According to r2SCAN+SOC, Pd₃CuGa₂ (110) (space group No. 123) (4.4 Å film) (remark: doubtful) has a WF of 4.72 eV. At the r2SCAN level, ordered GaP₀.₇₅Sb₀.₂₅ (100) (space group No. 121) (14.0 Å film) shows a conduction band minimum below the vacuum level of 4.48 eV. According to HSE12s, Li₃LaAs₂ (101̄0) (space group No. 164) (18.7 Å film) has a computed VBM–CBM gap of 0.70 eV. According to PET-OMat-S (machine-learned potential), the neutral V_Ge defect in Ni₅GeSi (space group No. 123) (28-atom cell, from the pure elements) has an E_form of 3.17 eV. According to LDA, TiTaIr₂ (110) (space group No. 123) (8.2 Å film) (remark: doubtful: it includes the strain energy of another functional's geometry) has a specific surface energy of 2.95 J m-2. At the BEEF-vdW level, W₃Pt (space group No. 223) shows an atomic volume of 16.1 Å^3/atom. At the PBEsol level, the Sn_Ni defect in ZrNi₂Si₂ (space group No. 139) (1 in 10) shows a density of states within about 0.4 eV of the Fermi energy of 0.451 states/eV per atom. According to r2SCAN, a neutral Ti vacancy in Ti2Ir (space group I4/mmm) (27-atom cell) has a density of states within about 0.4 eV of the Fermi energy of 0.756 states/eV per atom. At the HSE06 level, ordered Mg₀.₅Zn₀.₅Te (110) (space group No. 122) (11.1 Å film) shows an ionization potential (IP) of 6.02 eV. At the LDA level, CaCo₂As₂ (100) (space group No. 129) (8.1 Å film) shows a magnetization M of 0.00 μB/atom. At the HSE06 level, the As_Se defect in Mg₂Zn₂SeTe₃ (space group No. 6) (1 in 4) (remark: doubtful: it includes the strain energy of another functional's geometry) shows a ΔE_sub of 2.35 eV. According to MS-B86bl, BeGeSb₂ (110) (space group No. 122) (8.2 Å film) has an ionization potential (IP) of 4.63 eV. At the WC level, CoAgCu₄ (110) (space group No. 99) (5.5 Å film) shows a density of states within about 0.2 eV of the Fermi energy of 0.659 states/eV per atom and a largest single-site spin moment (m_max) of 1.830 Bohr magnetons. At the HSE06 level, Pt₂Pd₈Sn (space group No. 12) (remark: doubtful: it includes the strain energy of another functional's geometry) shows an E_f of -0.29 eV atom⁻¹. At the LDA (VWN) level, NaLiScSbS₄ (space group No. 10) (remark: doubtful: it includes the strain energy of another functional's geometry) shows an alloy formation enthalpy from the P2/m parent compounds Na₂ScSbS₄ and Li₂ScSbS₄ of -1.130 meV/atom. At the PBEsol level, Sr₂Rh₃Zn (space group No. 166) shows a density of states within about 0.4 eV of the Fermi energy of 0.912 states/eV per atom.